Simulation summary

h-boron nitride, O–O complex (ON–ON), at the measured lattice, charge -1, spin 1/2, about C1 symmetry, nucleus: B with 2 N at 1.45 to 1.48 Å and 1 B at 1.63 Å, 1.63 Å from the atom with the most spin by HSE (remark: in a test radical the isotropic part was over 25% off the all-electron value) -> A(¹¹B) principal value (smallest in magnitude) -6.38 MHz, intermediate-magnitude principal value of A(¹¹B) -9.39 MHz, boron-11 HFC principal value (largest in magnitude) 42.7 MHz, core-polarization correction to the ¹¹B Fermi-contact hyperfine coupling -19.3 MHz